Simulation summary

Fe3Pd2 [I4/mmm, tetragonal]; GGA-PBE; magnetic moment: 1.8 μB per atom